{"formula": "TiAlN2", "sg": "I41/amd", "case": "S migration by the interstitial mechanism, at rest S takes a site of N and pushes that atom out, at the highest saddle for diffusion in three dimensions, S next to 2 N and 1 Al and 1 Ti, host Al displaced off the lattice sites", "xc": "r2SCAN", "lower local-mode energy ħω_⊥ of sulfur transverse to the path (frozen host) [meV]": 46, "vibrational quantum of S for the higher of two modes orthogonal to the reaction coordinate (rigid host) [meV]": 90}